Within HSE06, a neutral Y vacancy in Y4Bi3 (I-43d) (28-atom cell) is found to have a density of states within about 0.4 eV of the Fermi energy of 0.775 states/eV per atom.

Within HSE06+D3(BJ), a V_Ta^{0} center (site 2 of 2) in trigonal ZrTa2Pt2Se10 (P3m1, #156) (45-site supercell) is found to have a density of states within about 0.4 eV of the Fermi energy of 0.235 states/eV per atom.

Within PBEsol, an Al_Co center in monoclinic Zr2CoNi (P21/m, #11) (12.5% Al-doped) is found to have a density of states within about 0.4 eV of the Fermi energy of 0.801 states/eV per atom.

Within mBEEF, a Ti_Ta center in cubic Ta3Ir (Pm-3n, #223) (1 out of 24) is found to have a density of states within about 0.4 eV of the Fermi energy of 0.518 states/eV per atom.

Cr6InSi (Pm-3) was studied in r2SCAN, where its density of states within about 0.4 eV of the Fermi energy equals 0.680 states/eV per atom.

Within r2SCAN+SOC, a Se_Sn^{0} center in a sheet of TaSn2Se6 (27-site supercell) is found to have a density of states within about 0.4 eV of the Fermi energy of 0.276 states/eV per atom.

Within SOGGA11, a Ta_Ti center in Ti2ZnN MAX phase (1 out of 16) is found to have a density of states within about 0.4 eV of the Fermi energy of 0.543 states/eV per atom.

Within r2SCAN, a Ca_Mg center in monoclinic Mg2LaPt2 (P2/m, #10) (1 out of 12) is found to have a density of states within about 0.4 eV of the Fermi energy of 0.527 states/eV per atom.